Simulation summary

r2SCAN, intrinsic part, bands filled at 300 K predicts that Cu2Zn [P-3m1, no. 164] has a collinear spin Hall conductivity from r2SCAN with spins parallel to the spin current of 12 ħ/e S/cm and a σ_SH (r2SCAN) of 76 ħ/e S/cm.
r2SCAN+rVV10 gives a (112)-oriented ordered Ga0.5Al0.5P surface [P-4m2, no. 115] an E_surf of 1.12 J/m^2.
r2SCAN+U predicts that fresnoite-type O8Tl2V3 has a frequency of the lowest-lying optical mode of 14 cm-1.
GGA-PBEsol predicts that La7Ni3 [P63mc, no. 186] has a magnetic moment per atom of 0.00 μB/atom.
r2SCAN0 gives La4O9Zn3 [Pnma, no. 62] (remark: without LO-TO splitting) a highest-frequency Γ mode without LO–TO splitting of 698 cm-1.
r²SCAN gives Au3BaBi3 [Pmmn, no. 59] a density ρ of 11.43 g/cm^3, a formation energy ΔE_cp relative to the most competing phases of 45 meV/atom, an atomisation energy per atom of 3.09 eV atom⁻¹ and a total DOS at the Fermi energy of 0.35 per eV per atom.
HSE06 with spin-orbit coupling where it matters, at 300 K gives ordered CdSn0.5Si0.5As2 [I-4, no. 82] an electron density-of-states effective mass (HSE06) of 0.06 m0.
r2SCAN+rVV10 predicts that C2Nb3 [R-3m, no. 166] has a bulk modulus K of 255 GPa.
r2SCAN+rVV10 predicts that Pt2Te3 [R-3m] has a density ρ of 8.97 g/cm^3, a formation energy ΔE_cp relative to the most competing phases of 82 meV/atom, an atomisation energy per atom of 4.28 eV atom⁻¹ and a total DOS at the Fermi energy of 0.28 per eV per atom.
HSE predicts that SrGa2O4 [P21/m] (temperature: 300) has a phonon thermal conductivity along c at 300 K from Boltzmann transport calculations with the HSE06 hybrid functional of 6.27 W m-1 K-1.
r²SCAN gives a (110)-oriented CdCu2O4 surface [I41/a, no. 88] (remark: may be polar) an E_surf of 1.46 J/m^2.
r²SCAN predicts that the (10-14) surface of Hf4N3 [R3m] has an E_surf of 2.05 J/m^2.
r2SCAN+rVV10 gives Mg3SSe2 [Cc, no. 9] an a-axis lattice thermal conductivity at 300 K (r2SCAN, phonon BTE) of 13.15 W m-1 K-1, a b-axis κ_l at T = 300 K obtained by solving the BTE with the r²SCAN functional of 11.11 W m-1 K-1, a c-axis κ_lat at 300 K from first-principles Boltzmann transport (r²SCAN) of 12.95 W m-1 K-1, a phonon mean free path at 50% cumulative lattice thermal conductivity at 300 K (BTE, r2SCAN) of 133.0 nm, a direction-averaged phonon thermal conductivity of the isotopically pure crystal at 300 K from the Boltzmann transport equation with r2SCAN of 12.87 W m-1 K-1 and a relative weight of four-phonon processes in the scattering of heat-conducting phonons at 300 K (r2SCAN Boltzmann transport) of 10.2 %.
r²SCAN gives the (100) surface of ScNi4Sn [F-43m] (no spin) an E_surf of 1.76 J/m^2.
linear response in r2SCAN predicts that Ga2Nb3 [P4/mbm, no. 127] has an electron-phonon coupling strength of 0.22.
r²SCAN predicts that SiTe4Zn2 [I-4, no. 82] has a ΔE_f of -0.35 eV atom⁻¹.